We ran r²SCAN on a Cs3LaO8V2(01-12) slab [#164] and found that its γ_surf is 0.4 J/m2.
When Co0.5Zn0.5Fe2O4 (alloy, Fd-3m) is measured, the Young's modulus is 164 GPa (polycrystal, sintered, measured density 5.19 g/cm3). We ran r2SCAN+U on CoFe4O8Zn [#160] and found that its modulus of elasticity in shear is 73 GPa and its elastic modulus (E) is 193 GPa.
We ran GGA-PBEsol on AsCoHf [#62] and found that its formation energy from the elements is -0.9 eV/atom.
We ran r²SCAN on a Ge2Pt3(102) slab [#62] and found that its r2SCAN energy change on adsorption of H2S without dissociation is -0.41 eV.
When the (111) surface of MnCo3B4 [Pm] (sites: 1) is calculated with RPA, on RPBE's structures, the E_ads(H) from the RPA is -0.59 eV.
When a Mn interstitial defect (Mn_i) in tetragonal rutile tin dioxide is calculated with r2SCAN, against HSE06's band edges, the depth ΔE of the deepest defect level from the closer of Ec and Ev is 0.96 eV.
We ran r2SCAN, against HSE06's band edges on Ag on the Cd site (AgCd) in ordered Cd0.8Zn0.2S [#160] and found that its defect acceptor level above the valence band edge is 0.92 eV, its depth ΔE of the deepest defect level from the closer of Ec and Ev is 0.92 eV, its defect-related photoluminescence (PL) peak energy is 1.01 eV and its classical capture barrier is 0.99 eV.
When LaMg4Sn2 [#136] is calculated with r²SCAN, the formation energy from the elements is -0.4 eV/atom.